First-principles data

RPBE gives the O-decorated Σ3(111)/[1-10] coherent twin GB in fcc-Cu (solute coverage of 1.51 nm⁻²) (remark: the same calculation in r2SCAN missed its lab check) a solute segregation energy from its most stable site in bulk Cu to the most favourable segregation site (negative for exothermic segregation) of -0.08 eV.
r2SCAN+rVV10 gives a B atom (bonded to 3 H, and to O of the surface) of intact adsorbed BH3 on (OH + H)/Si(100)-(2×1) (one pair per dimer, all OH on one side of the row) (θ = 0.85 nm⁻²) a shortest B-H bond distance of 1.20 Å, a maximum bond distance r_max(B–H) of 1.22 Å, a boron–oxygen bond distance to the surface of 1.62 Å and a z coordinate relative to the highest non-hydrogen atom of the slab without adsorbate of 1.0 Å.
HSE06 on r2SCAN+rVV10 geometries gives a free-standing (100) slab of tetragonal (P42/nmc) Hf0.5Zr0.5O2 with 8 cation layers (Miller indices referred to a 3.6 × 3.6 × 5.2 Å cell, alternating Hf and Zr planes, under -3% biaxial strain, clean surfaces) (remark: not checked against measurements; the film left that phase as it relaxed, and what it became depends on the search) a slab excess energy over the equally strained bulk, divided by the combined area of both faces of 1.229 J m-2, a relative energy (unstrained monoclinic P21/c bulk taken as zero) of 480.1 meV per cation and a size of the vacuum-level shift from one face to the other of 0.19 eV.
RPBE//r2SCAN+rVV10 predicts that the reaction BH3(g) → BH2* + H* (dissociative adsorption) at the two atoms of one dimer (bare Si and bare Si) on clean Si(001)-(2×1) surface with a nearby Ga atom in the nearest equivalent top site without a bond to the reaction site (2.36 nm² simulation cell) (remark: not checked against measurements) has an adsorption energy of the reactant before it reacts (negative values mean binding) of -1.65 eV and a reaction energy ΔE, separated reactants → product of -1.62 eV.
r2SCAN+rVV10 gives the etch step (*O)Si(CH3)3 + HCl(g) → (*O)SiCl(CH3)2 + CH4(g) (HCl replacing CH3) on α-cristobalite SiO2(101) with 2.4 OSiMe3 and 2.4 OH per nm² (1.63 nm² cell) a QTAIM charge of the reacting Si atom in the transition state of 2.98 e, a QTAIM charge of the reacting C atom in the transition state of -0.44 e, a QTAIM charge of the reacting Cl atom in the transition state of -0.71 e and a QTAIM charge of the reacting H atom in the transition state of 0.17 e.
LAK on r2SCAN geometries gives an O atom (bonded to 1 In and 2 Ga at 1.89 to 2.07 Å) in amorphous InGaZnO4 of low density (5.53 g/cm³) (defect-free, quenched sample 6) (remark: such values missed their lab check; a learned potential made the glass) a C_Q(¹⁷O) of 5.66 MHz.
r2SCAN-D4//ωB97X-D3(BJ) gives the gas-phase dissociative ionization e⁻ + Ga(MeCp)Me2 → GaMe2⁺ + MeCp + 2 e⁻ (remark: not checked against measurements) a thermodynamic threshold (T = 0 K) of 8.76 eV.
B3LYP-D4/C-PCM predicts that the second intermediate in the aqueous cleavage of the Si-H bond of Si(SiH3)F2-H (a cluster model of silicon) by HF2⁻ (3 further explicit waters, etchant at 1 mol/L, associative path; at this point: adduct) has a d(Si–H) for the bond to the leaving group of 1.501 Å.
r2SCAN meta-GGA predicts that Mg on Ru's site in RuAl [Pm-3m] (remark: not checked against measurements) has a Mg impurity formation energy, referenced to bulk Mg and bulk Ru of 0.73 eV.
PBEsol (partly with r2SCAN force constants) + T-matrix gives Ni on C's site in 4H-SiC [P63mc] (4H polytype, quasi-cubic (k) C site, charge +2, Ni relaxed off the site, like an interstitial beside a vacancy) (remark: not checked against measurements; the defect's scattering is probably a little low; a weak resonance can come from the cell's size; from a small supercell, whose images affect the defect strongly) a resonant frequency of phonon–defect scattering of 3.2 THz.
r2SCAN ΔSCF on HSE06 geometries predicts that a Si atom (bonded to 2 O at 1.56 to 1.61 Å, 1 H at 1.65 Å and 1 N at 1.66 Å; 3.0 Å from the defect's centre; 1.4 Å into the amorphous SiO2 from the interface at the Si face (0001) of 4H-SiC) at an O vacancy (charge +2; 2.0 Å into the amorphous SiO2 from the interface at the Si face (0001) of 4H-SiC) in a stack of nitrided SiO2 on the polar faces of 4H-SiC (remark: atoms' shifts narrowly missed their lab check; one small model of the interface; atoms move off their sites; the frozen core made Si's shifts 12% too large in test molecules; includes this model's interface dipole) has a Si 2p binding energy shift with respect to the average in the interior of defect-free 4H-SiC of 2.77 eV.
r2SCAN meta-GGA gives carbon on the arsenic sublattice at the As-core 30° Shockley partial dislocation in cubic AsGa [F-43m, #216] (Burgers vector 1/6⟨112⟩, line along ⟨110⟩, glide plane (111), core structure: glide set, with its core atoms paired along the line, one defect per 16.0 Å of line) a d_min(C–X) in bulk, X = any neighboring atom, charge state -1 of 2.04 Å and a Löwdin atomic charge on C in the bulk (q = -1) of -0.75 e.
optB88-vdW//rev-vdW-DF2 gives cyclo[CH(SiCl)CHCHCHCH]* → C5H5* + SiCl* on the Si-terminated IrSi(011) surface (b < a < c) (remark: not checked against measurements) a reaction energy relative to isolated adsorbed species, without coadsorbate interactions of 0.29 eV.
ωB97X-D3(BJ) gives the gas-phase protolysis Pt(MeCp)(CH3)3 + HCOOH → Pt(HCOO)(CH3)3 + MeCpH (MeCpH: 1-methylcyclopentadiene) a S(TS) − S(separated reactants) at 298 K and 1 bar on the singlet spin surface of -189.5 J/(mol K) and a ΔZPE‡ (singlet, relative to separated reactants) of -8.6 kJ/mol.
r2SCAN meta-GGA gives tetragonal (P42/nmc) Hf0.5Zr0.5O2 with Al on 6.25% of the cation sites and compensating vacancies on 1.56% of the O sites (clamped to the polar phase's (001) plane at -3% biaxial strain, in its own lowest orientation, one quasi-random Hf15Zr15Al2O63 cell) (remark: not checked against measurements; the tetragonal cell is distorted, and is tetragonal only on average) a shortest lattice parameter of the pseudocubic cell of 4.879 Å, an intermediate edge length of the pseudocubic cell of 5.103 Å and a longest pseudocubic axis of 5.288 Å.
DFT-LDA predicts that perovskite-phase CaTiO3 with Hf occupying 3 of the Ti sites in 8 formula units (P1, one SQS, σij = 0, pseudocubic frame with a ≤ b ≤ c) (remark: not checked against measurements) has a lattice parameter a of 3.826 Å, a unit-cell edge length b of 3.839 Å, a c lattice parameter of 3.841 Å, a Vf.u. of 56.39 Å³, an avg. ∠M–X–M (X = anion linking MX₆ octahedra) of 149.5 ° and a largest departure of a unit-cell angle from 90° of 1.7 °.
r2SCAN meta-GGA predicts that the lanthanum–vacancy pair moving on the indium sublattice in c-In2O3 (path: the lowest for long-range travel, charge -3) (remark: a rival form or path lies close; not checked against measurements) has a lowest principal value of the migration dipole tensor, P_saddle − ⟨P_ground⟩ with the ground state averaged over its orientations (positive when it dilates the lattice) of -3.5 eV, a ΔP2 (ΔP1 ≤ ΔP2 ≤ ΔP3), principal values of the saddle-point elastic dipole minus the orientation-averaged ground-state dipole, positive = expansive of 3.9 eV and a max. principal value of the migration dipole tensor, transition state minus orientational average of the ground state (> 0 for expansion) of 10.1 eV.
r2SCAN meta-GGA gives tetragonal Au4In2K [I4/mcm, #140] (r2SCAN-relaxed structure) an average Fermi velocity of 9.88 ×10⁵ m/s.
r2SCAN meta-GGA gives P substituting for Al at the (101)[010] symmetric tilt grain boundary in θ-CuAl2 (substituting for Al 3.1 Å from the boundary plane, one solute atom per 0.92 nm²) (remark: not checked against measurements; a lower structure of the clean boundary exists) a solute segregation energy, referenced to a substitutional site in bulk CuAl2 (negative values favour segregation) of -0.25 eV.
r2SCAN on HSE06 geometries predicts that the silicon vacancy in zircon (O4SiZr) (charge state -1, total spin 1/2, approximate point group C1) (remark: the state is in doubt) has a summed spin population Σρ(O) of 1.00 electrons, a summed spin population Σρ(Si) of 0.00 electrons and a summed spin population Σρ(Zr) of 0.00 electrons.
transition-state theory on ωB97M-V//r2SCAN+rVV10 gives the reaction Mo(cht)(CO)3 → Mo(cht)(CO)2* + CO (Mo(cht)(CO)3 = tricarbonyl(cycloheptatriene)molybdenum) at a full inhibitor layer of acetic acid (bound by AcOH + NH2* → C2H3O2* + NH3; 4.3 per nm²), less one molecule per cell, on a-Si3N4 with 4.3 NH2/nm² and 4.3 NH/nm² (in-plane cell area 1.16 nm², pressure of the gas 10 Pa) (remark: not checked against measurements; its edge-sharing tetrahedra may be unusually reactive; one patch of a glass that a learned potential made; the slab has a lower form; with estimated vibrations) a log10 of net reaction events per site per second at 150 °C, disregarding competing reactions of -7.8, a log10 of net reaction events per site per second at 250 °C, disregarding competing reactions of -6.6 and a log10 of net reaction events per site per second at 350 °C, disregarding competing reactions of -5.8.
r2SCAN ΔSCF predicts that an arsenic substitutional on germanium complexed with a nitrogen substitutional on oxygen in tetragonal GeO2 (charge 0, atom: N with 1 As at 1.78 Å and 2 Ge at 1.85 to 1.86 Å, part of the defect) (remark: such values missed their lab check) has a ΔEB(N 1s) relative to N_O (q = -1) of 0.98 eV, an initial-state contribution to the N 1s core-level shift relative to substitutional N on the O site in charge state -1 of 1.02 eV and a final-state relaxation contribution to the N 1s BE shift (reference: N on the O sublattice at charge -1) of -0.04 eV.
r2SCAN meta-GGA gives hydrogen interstitial (H_i) in a-In-Ga-Zn-O with In:Ga:Zn = 2:3:1 (N = 174 atoms, sample 1) (remark: a learned potential made the glass; not checked against measurements; the RPA puts such levels lower in energy) an E_CBM − ε(+1/-1) for the lowest-energy site at each q (hydride only at q = -1) of -0.97 eV and an energy separation EC − ET for the +1/-1 transition between the lowest-energy sites of the two charge states of -0.86 eV.
r2SCAN+rVV10 gives the reaction O-H* + HfI4 → O-HfI3* + HI on amorphous Al2O3 with 7.2 OH/nm² (1.11 nm² periodic slab model) (remark: one patch of a glass that a learned potential made; other bonds change too; the slab has a lower form) a Bader net atomic charge of the reacting O at the saddle point of -1.37 e, a Bader net atomic charge of the reacting H at the saddle point of 0.20 e, a Bader net atomic charge of the reacting Hf at the saddle point of 2.32 e and a Bader net atomic charge of the reacting I at the saddle point of -0.24 e.